When the (100) face of ScMo₅ in No. 65 (11.1 Å film) is calculated with DFT-r2SCAN, the density of states within about 0.2 eV of the Fermi level is 0.774 states/eV per atom. When VO₂ in No. 63 is calculated with HSEsol, the largest spin moment on one atom is 1.591 μB.